Computed values

r²SCAN gives an O atom (bonded to 2 Ga and 1 Zn; to 2 Ga and 2 Zn without the defect; 3.40 Å from the defect) at interstitial H (charge -1; as H on metal; nearest metals Zn at 1.6 Å, Zn at 2.2 Å, Zn at 2.4 Å, Zn at 2.8 Å and Ga at 2.8 Å) in amorphous Ga-Zn-O with Ga:Zn = 1:1 (remark: not checked against measurements; a learned potential made the glass; usually not the lowest form at this charge; includes a lasting rearrangement of the glass; without the cell's charged background, about 0.2 eV higher per unit of positive charge; with the core hole its sign may differ) an initial-state O 1s binding-energy shift (relative to its element's mean in the defect-free film) of -0.02 eV and an initial-state O 1s binding-energy shift (relative to the same atom without the defect) of -0.12 eV.